DFT results

Calculations on a (101)-oriented HfWRe$_2$N$_6$ surface (No. 63) with DFT (r2SCAN) (remark: may be polar) yield a surface energy σ of 2.50 J/m².